DFT results

According to one-shot HSE06 on r²SCAN+rVV10 orbitals and geometries, an M-phase (P21/c) Hf$_{0.5}$Zr$_{0.5}$O$_2$ ($\bar{1}$11) film with 6 layers of metal ions and vacuum on both sides (Hf and Zr in alternate planes, with 2 H2O taken up on each face, doped with 2 Y for Hf and 1 O vacancy per 44 Å² cell, dopants in the middle layers) (remark: not checked against measurements) has a solution energy relative to bixbyite Y$_2$O$_3$ and monoclinic HfO$_2$ of 0.689 eV per Y.